Simulation summary

| Formula | Case | Functional | Remark | Site-to-site jump distance across the barrier [angstrom] | Maximum host-atom displacement between the endpoints of the migration step [angstrom] | Single-jump Ea from the less stable side (coarser settings) [eV] | Activation energy for that single hop out of the deeper well (coarser computational settings) [eV] |
|---|---|---|---|---|---|---|---|
| hydrogenated amorphous silicon carbonitride (SiCN:H) with 21% H (modelled as Si46N32C26H28) | one Ar atom, at one cell's bottleneck, in a ring of 6 Si, 3 C and 3 N atoms, centred 1.29 Å from the nearest atom of the undisturbed glass, closest contact Ar to H 1.98 Å | r2SCAN+rVV10 | the glass is a bond-switching model | 3.9 | 2.6 | 1.93 | 2.78 |
| Si42C10O64 model of amorphous silicon oxycarbide containing 9 at.% carbon and no hydrogen | one CO molecule, at one supercell's bottleneck, ringed by 7 Si and 7 O atoms and centred 2.31 Å from the nearest atom of the empty host, with a closest C–O contact of 2.52 Å | r2SCAN+rVV10 | the glass is a bond-switching model; for the intact gas, which may also react with the glass | 8.6 | 0.1 | 0.60 | 0.99 |
| borophosphosilicate glass with a 3:2:14 molar ratio of boron to phosphorus to silicon (model composition Si28B6P4O75) | one CO2 molecule, at one cell's bottleneck, in a ring of 5 Si, 1 B, 1 P and 7 O atoms, centred 2.19 Å from the nearest atom of the undisturbed glass, closest contact O to B 2.41 Å | r2SCAN+rVV10 | the glass is a bond-switching model | 6.7 | 0.2 | 0.89 | 0.94 |
| organosilicate glass (SiCOH) with CH3/Si = 1 (Si22C22O33H66 model) | one Ne atom, at the bottleneck of one simulation cell, centered 1.44 Å from the nearest atom of the unperturbed glass, shortest guest–host contact Ne···H 2.37 Å | r2SCAN+rVV10 | the glass is a bond-switching model | 4.0 | 1.1 | 0.12 | 0.24 |
| vitreous ZrO2 | one Ar atom, at one supercell's bottleneck, ringed by 5 Zr and 5 O atoms and centred 1.75 Å from the nearest atom of the empty host, with a closest Ar–O contact of 2.45 Å | r2SCAN+rVV10 | a learned potential made the glass; bonds of the glass change; a lower path may be missing | 5.1 | 3.3 | 2.62 | 3.70 |
| hydrogenated amorphous SiCN with 39 atomic percent hydrogen (simulated as Si36N22C28H54) | one CO molecule, at the bottleneck of one simulation cell, centered 2.1 Å from the nearest atom of the unperturbed glass, shortest guest–host contact O···H 2.32 Å | r2SCAN+rVV10 | the glass is a bond-switching model; for the intact gas, which may also react with the glass | 7.1 | 0.1 | 0.32 | 0.34 |
| organosilicate glass (SiCOH) with one methyl group to three Si (modelled as Si30C10O55H30) | one Kr atom, at one cell's bottleneck, in a ring of 12 Si and 12 O atoms, centred 1.58 Å from the nearest atom of the undisturbed glass, closest contact Kr to H 2.65 Å | r2SCAN+rVV10 | the glass is a bond-switching model | 6.3 | 2.0 | 0.56 | 0.80 |
| amorphous SiOCN with 11% H (modelled as Si40O40N18C10H14) | one Ar atom, at one cell's bottleneck, in a ring of 8 Si, 1 C, 2 N and 5 O atoms, centred 2.12 Å from the nearest atom of the undisturbed glass, closest contact Ar to H 2.34 Å | r2SCAN+rVV10 | the glass is a bond-switching model | 4.9 | 0.1 | 0.65 | 0.67 |